Simulation summary

Q: What does HSE06 ΔSCF on r2SCAN+rVV10 geometries give for an Al atom (in C4H10Al; bonded to 2 C, and to 2 N of the surface) of the adsorbed product of the step N-H* + AlEt3 → N-AlEt2* + C2H6 on AlN(10-10), with one NH2 on each top Al and one H on each top N (coverage 1.08 per nm²) (remark: its lab check passed, but had no case like this; the product may have lower forms)?
A: The ΔBE(Al 2p3/2) vs. the substrate peak is -0.34 eV.

Task: estimate the PBEsol ΔSCF on r2SCAN+rVV10 geometries result for an Al atom (in C2H6AlO3; bonded to 2 C and O, and to 2 O of the surface) of the adsorbed product of the step O-AlMe2* + O3 → O-AlMe(CH2-OOOH)* (earlier: AlMe3 monomer binds at O-H and loses Me as CH4) on hydroxylated α-Al2O3(0001), with 15.3 bridging OH per nm² (coverage 0.73 per nm²) (remark: its lab check passed, but had no case like this; the product may have lower forms).
Answer: ΔBE(Al 2p3/2) vs. the substrate peak -0.14 eV

Q: What does PBEsol ΔSCF on r2SCAN+rVV10 geometries give for a surface Al atom (bonded to 6 Ru and 2 Al, and to 2 F of the adsorbate; 0.2 Å above the adsorbate-free surface's top heavy atom) beside reacted SF6 (split into F3S (on Ru), 2 × F (on Al and Ru) and F (on Al)) on pristine RuAl (110) facet (at a coverage of 1.00/nm²) (remark: its lab check passed, but had no case like this; other products may be lower)?
A: The ΔBE(Al 2p3/2) vs. the substrate peak is 1.31 eV.

Task: estimate the r2SCAN ΔSCF on r2SCAN+rVV10 geometries result for a surface Al atom (bonded to 6 Ni and 2 Al, and to Cl of the adsorbate; 0.2 Å above the adsorbate-free surface's top heavy atom; one of 2 alike) beside intact adsorbed AlCl3 on pristine NiAl (110) facet (at a coverage of 1.08/nm²) (remark: its lab check passed, but had no case like this).
Answer: ΔBE(Al 2p3/2) vs. the substrate peak 0.46 eV, initial-state component of the Al 2p3/2 binding energy shift with respect to the substrate line 0.60 eV and relaxation contribution to the Al 2p3/2 chemical shift with respect to the substrate peak -0.14 eV